Computed values

[r2SCAN] hexagonal Mg3RhPd2Ga3 (space group P-62m): C_abs/V of a small sphere in water (400–700 nm) = 23 μm²/μm³, C_abs/V of a small sphere in water (700–1350 nm) = 4.0 μm²/μm³
[r2SCAN+rVV10] monoclinic AgPbBr4 (space group P21/c): C_abs/V of a small sphere in water (400–700 nm) = 6.5 μm²/μm³, C_abs/V of a small sphere in water (700–1350 nm) = 16 μm²/μm³
[r2SCAN] tetragonal YCoP (space group I41md): C_abs/V of a small sphere in water (400–700 nm) = 28 μm²/μm³, C_abs/V of a small sphere in water (700–1350 nm) = 5.3 μm²/μm³
[r2SCAN] tetragonal Rh2Zn2B (space group P4/mbm): C_abs/V of a small sphere in water (400–700 nm) = 20 μm²/μm³, C_abs/V of a small sphere in water (700–1350 nm) = 3.1 μm²/μm³
[r2SCAN] tetragonal CrRh8 (space group I4/mmm): C_abs/V of a small sphere in water (400–700 nm) = 7.2 μm²/μm³, C_abs/V of a small sphere in water (700–1350 nm) = 1.8 μm²/μm³
[r2SCAN] trigonal LaScNi2Ga2 (space group P-3m1): C_abs/V of a small sphere in water (400–700 nm) = 20 μm²/μm³, C_abs/V of a small sphere in water (700–1350 nm) = 6.3 μm²/μm³
[r2SCAN] CaPdZn2 (space group Pnma): C_abs/V of a small sphere in water (400–700 nm) = 25 μm²/μm³, C_abs/V of a small sphere in water (700–1350 nm) = 4.7 μm²/μm³
[r2SCAN] tetragonal La2Ir3AlSi4 (space group P-4m2): C_abs/V of a small sphere in water (400–700 nm) = 19 μm²/μm³, C_abs/V of a small sphere in water (700–1350 nm) = 6.2 μm²/μm³
[r2SCAN] monoclinic La2Pd2Zn3 (space group C2/m): C_abs/V of a small sphere in water (400–700 nm) = 21 μm²/μm³, C_abs/V of a small sphere in water (700–1350 nm) = 4.8 μm²/μm³
[r2SCAN] cubic MgNi2Ga (space group Fm-3m): C_abs/V of a small sphere in water (400–700 nm) = 23 μm²/μm³, C_abs/V of a small sphere in water (700–1350 nm) = 7.8 μm²/μm³
[r2SCAN] ZnIn3 (space group P4/mmm): C_abs/V of a small sphere in water (400–700 nm) = 2.7 μm²/μm³, C_abs/V of a small sphere in water (700–1350 nm) = 0.75 μm²/μm³
[r2SCAN] monoclinic Ca3Mg7Cu4 (space group C2/m): C_abs/V of a small sphere in water (400–700 nm) = 27 μm²/μm³, C_abs/V of a small sphere in water (700–1350 nm) = 2.1 μm²/μm³